compound, case, method, remark, highest temperature of the ALD window (scanned from 50 to 400 °C) [°C]
Ni(CH₂CHCH₂)₂/O₃ thermal ALD process for Ni on Ni(111), "doses: 10 Pa for 2 s then 100 Pa for 10 s, with 5 s purges", a mean-field microkinetic model on optB88-vdW//rev-vdW-DF2 (worse than guessing on published processes), "this model missed its lab check; the growth of metal is probably false, as such processes give oxides; the model has no sink for the precursor's carbon, so any that stays limits growth; no sign that the precursor is stable; saturation is unsure, as dense layers rebuild the surface", 225
Ir(CH₂CHCH₂)(CO)₃/O₃ thermal ALD process for Ir on Ir(100), "doses: 10 Pa for 2 s then 100 Pa for 10 s, with 5 s purges", a mean-field microkinetic model on r²SCAN+rVV10//rev-vdW-DF2 (worse than guessing on published processes), "this model missed its lab check; the precursor already loosens a ligand as it lands; the model has no sink for the precursor's carbon, so any that stays limits growth; no sign that the precursor is stable", 300